Calculated properties

aqueous cleavage of the Si-O bond of Si(OH)3-OC2H5 (a cluster model of deposited SiO2) by water (helped by H3PO4), associative attack at 1 molar etchant, with 3 more water molecules included explicitly; ωB97M-V/C-PCM//B3LYP-D4 (remark: this method missed its lab check); maximum Gibbs energy rise from the reactants or any minimum to a later transition state at 25 °C 71.3 kJ mol⁻¹; log10 of the per-bond transition state theory rate in s⁻¹ at 25 °C in 1 M etchant 0.3
HF₂⁻-mediated Ti–O bond scission in the TiO₂ model cluster Ti(OH)₃-OTi(OH)₃ in water, 2 additional explicit water molecules, 1 M etchant, pathway in which the metal first binds the incoming group; PBE0-D3(BJ)/SMD//B3LYP-D4 (remark: this method missed its lab check; the metal has fewer neighbors than in many solids, so may react far more easily than its film; the metal may hold too few waters; ωB97M-V's barriers on metals are below measured ones; forms with a further bridge, which can be much lower, were left out); maximum Gibbs energy rise from the reactants or any minimum to a later transition state at 25 °C 46.5 kJ mol⁻¹; log10 of the per-bond transition state theory rate in s⁻¹ at 25 °C in 1 M etchant 4.6